Computed values

Formula & Symmetry & Case & Functional & Remark & Result \\
\hline
In₃Sc₂YTe₆ & C2/m, no. 12 & (101̄) surface plane, outermost layer 2 Te, subsurface Te & r2SCAN+rVV10 & - & mean in-plane tensile surface stress 0.3 N/m \\
chalcopyrite MgSnAs2 & I-42d & Fe on Sn's site & r2SCAN+rVV10 with HSE06 band edges & - & unpaired electron number in the q = 0 state 4; unpaired electron number in the q = -1 state 5 \\
NiAs-type titanium monosulfide & - & (0001) surface plane, outermost layer a half-occupied layer of S, subsurface Ti & r2SCAN meta-GGA & - & work function 4.98 eV \\
hafnia (HfO₂) & Pca2₁, no. 29 & Mgᵢ & r2SCAN with HSE06 band edges & further charges may be stable & PL band width W(300 K) for hole capture by the +1 state 0.71 eV \\
CuEuTeF & P4/nmm, no. 129 & (100) surface plane, outermost layer CuEuTeF, subsurface CuEuTeF & r2SCAN meta-GGA & - & site-projected magnetic moment of the outermost Eu atoms 6.72 μB \\
CuGePS & R3m, no. 160 & V_P, at the defect's most favorable μ limit & r2SCAN with HSE06 band edges & further charges may be stable & formation energy for E_F in the middle of the band gap 2.23 eV \\
SrSnO3 & Cmcm & interstitial O, in the growth that favours it most & r2SCAN with HSE06 band edges & further charges may be stable & E_form at the VBM (q = +1) 1.72 eV; E_form at the VBM (q = 0) 2.98 eV; E_form at the VBM (q = -1) 6.92 eV; E_form at the VBM (q = -2) 10.60 eV \\
IrRhMg₄Ge₂ & P6̄m2, no. 187 & (101̄0) surface plane, outermost layer 2 Ge, subsurface Mg₂Ir & r2SCAN meta-GGA & - & work function 4.44 eV \\
delta-titanium nitride & - & dilute titanium-site vanadium & r2SCAN meta-GGA & with a chemical potential of -2.86 eV for the replaced atom & ΔH_sol (elemental solute reference) -1.52 eV \\
MgLaGe & P4/nmm, no. 129 & (100) surface plane, outermost layer MgLaGe, subsurface MgLaGe & r2SCAN meta-GGA & - & mean in-plane tensile surface stress 1.2 N/m \\
fergusonite yttrium niobate & C2/c, no. 15 & (110) surface plane, outermost layer YO, subsurface O & r2SCAN meta-GGA & - & outward relaxation of surface O atoms relative to the slab center 0.16 Å; outward relaxation of surface Y atoms relative to the slab center -0.31 Å \\
Ru₃ScC & Pm3̄m, no. 221 & - & r2SCAN meta-GGA & - & atomic volume 13.3 Å3/atom \\
Cu₇YO₁₂ & Im3̄, no. 204 & (100) surface plane, outermost layer a half-occupied layer of Cu, subsurface 2 O & r2SCAN meta-GGA & - & specific surface energy 1.57 J/m² \\
AgPd₂Ca₂ & Immm, no. 71 & (001) surface plane, outermost layer Ca, subsurface Pd₂Ag & r2SCAN meta-GGA & - & outward relaxation of surface Ca atoms relative to the slab center -0.19 Å \\
MnSrAsF & P4/nmm, no. 129 & (114) surface plane, outermost layer As, subsurface Sr & r2SCAN meta-GGA & - & outward relaxation of surface As atoms relative to the slab center 0.01 Å \\
monoclinic MoY₂O₆ & - & V_O⁰, 8f site at (0.07, 0.24, 0.58), O-rich conditions & r2SCAN meta-GGA & - & E_form 4.59 eV \\
Al₂GaP₃ & Cc, no. 9 & V_Ga⁰, at the Ga-rich extreme & r2SCAN meta-GGA & - & E_form 4.95 eV \\
Al₅C₃N & P6₃/mmc, no. 194 & N_Al, Wyckoff position 4f (1/3, 2/3, 0.05) & r2SCAN with HSE06 band edges & further charges may be stable & PL band width W(300 K) for hole capture by the -3 state 0.50 eV \\
Ru₆ZrP₄ & P6̄m2, no. 187 & (0001) surface plane, outermost layer ZrRu₃P, subsurface Ru₃P₃ & r2SCAN meta-GGA & - & work function 4.50 eV \\
iron trigallide (FeGa₃) & P4₂/mnm, no. 136 & (100) surface plane, outermost layer 2 Ga, subsurface FeGa₂ & r2SCAN meta-GGA & - & work function 4.25 eV \\
ZrSe3 & Cmcm & (130) surface, ending in Se over Se (out of ZrSe), Zr (out of ZrSe), Se and Se, from the bulk band edges & HSE06 hybrid DFT & - & conduction band minimum below the vacuum level 4.52 eV \\
CsLiHgTe2 & I-4m2 & Hg on Li's site, in the growth that favours it most & r2SCAN+rVV10 with HSE06 band edges & further charges may be stable & E_form at the VBM (q = +1) -0.55 eV; E_form at the VBM (q = -1) 2.77 eV \\
Ba₂AsSe₃Br & Pnma, no. 62 & Se_Br & r2SCAN+rVV10 with HSE06 band edges & further charges may be stable & ZPL position for electron capture by a center of charge 0 2.11 eV; reorganisation energy λ for electron capture by a centre of charge 0 0.42 eV; mean energy of the phonons coupled to electron capture by a center of charge 0 16 meV; lower limit of the Huang-Rhys parameter for electron capture at q = 0 26.8; classical NMP barrier (e⁻ capture, initial charge state 0) 1.72 eV; peak photon energy emitted if electron capture by the 0 charge state is radiative 1.69 eV \\
Rb₆Si₁₀O₂₃ & Amm2, no. 38 & - & r2SCAN meta-GGA & - & E_above_hull 0.0 meV per atom; cohesive energy of the solid 5.82 eV/atom; crystallographic density D_x 3.14 g/cm³ \\
monoclinic ZrO2 & P21/c & Al on Zr's site next to a vacancy of O & HSE06 hybrid DFT & the host may rearrange around Al_Zr(+1) & association energy for Fermi level at the host's own trapped hole's level (isolated defects minus complex) 0.61 eV \\
InCuSeS & Cc, no. 9 & F_Se & HSE06 hybrid DFT & - & charge-state transition level (+1/0) referenced to the VBM 0.99 eV; donor ionization energy (+1/0) 0.01 eV \\
IrSbP & P2₁/c, no. 14 & V_Sb, at the defect's most favorable μ limit & r2SCAN with HSE06 band edges & - & E_form at the VBM (q = +1) 3.02 eV; E_form at the VBM (q = 0) 3.26 eV; E_form at the VBM (q = -1) 4.01 eV; E_form at the VBM (q = -2) 5.00 eV; E_form at the VBM (q = -3) 6.28 eV \\
alpha-aluminum oxide & R3̄c, no. 167 & Ga_Al-V_O associate & PBE0 & - & association energy for (Ga_Al-V_O)⁺² from Ga_Al⁰ + V_O⁺² (isolated defects minus complex) 0.23 eV; association energy for (Ga_Al-V_O)⁰ from Ga_Al⁰ + V_O⁰ (isolated defects minus complex) 1.29 eV; association energy for (Ga_Al-V_O)⁻¹ from Ga_Al⁻¹ + V_O⁰ (isolated defects minus complex) 1.92 eV \\
barium antimonate (BaSb₂O₆) & P3̄1m, no. 162 & C_O & r2SCAN with HSE06 band edges & further charges may be stable & zero-phonon energy for hole capture at a centre of charge 0 2.97 eV; lattice relaxation energy for hole capture by the 0 charge state 1.10 eV; mean phonon energy of the q → q + 1 hole-capture transition with q = 0 46 meV; lower-bound estimate of the Huang–Rhys parameter S for hole trapping in charge state 0 23.8; classical activation energy for non-radiative capture of a hole by the defect with charge 0 0.80 eV; emission peak energy for radiative hole capture in charge state 0 1.87 eV \\
chalcopyrite silver gallium telluride & - & (001) surface plane, outermost layer a half-occupied layer of Te, subsurface AgGa, from the bulk band edges & HSE06 hybrid DFT & - & IP 4.98 eV \\
C2H6O2 & P212121 & F on O's site, site 4a at 0.23 0.51 0.65, in equilibrium with the phases into which the crystal would decompose & r2SCAN+rVV10 with HSE06 band edges & - & E_form at the VBM (q = +1) -1.88 eV; E_form at the VBM (q = 0) 1.62 eV; E_form at the VBM (q = -1) 4.40 eV \\
aluminum tantalate (AlTaO₄) & C2/m, no. 12 & Taᵢ & r2SCAN with HSE06 band edges & - & charge-state transition level (+2/+1) referenced to the VBM 3.84 eV; charge-state transition level (+2/+1) under the CBM 1.91 eV; charge-state transition level (+1/0) referenced to the VBM 4.59 eV; donor ionization energy (+1/0) 1.15 eV; acceptor ionization energy (0/-1) 5.03 eV; charge-state transition level (0/-1) under the CBM 0.71 eV \\